Computed values

compound & space group & theory & net magnetic moment μ [μB per atom] \\
\hline
AgAu3I4 & C2/m & HSE06+D3 & 0.00 \\